DFT results

[HSE06-D3(BJ) on r2SCAN+rVV10 geometries] bilayer of α-In2Se3 (fourfold side down) on α-In2Se3 (fourfold side up) midway between AcBbA BcCaB and AcBbA CaAbC stacking, at -2% biaxial strain, sites lettered from the bottom, anions in capitals (remark: not checked against measurements; a layer's own planes slip at some shifts, so it may keep its form only by symmetry; sensitive to the layer spacing, which this method didn't relax): energy relative to AcBbA BcCaB stacking = 26.97 meV per unit cell